With HSE06, we obtain for NiCr$_2$SnO$_6$ (space group R3) a hole mass (harmonic mean over directions) of 3.118 m_e and a largest spin moment on one atom of 2.637 μB.